Simulation summary

compound & method & energy from the start [eV] \\
\hline
Si: silicon with 1 As added and 3 Si removed, in charge state −1, structure 686f3c & PBEsol & -0.32 \\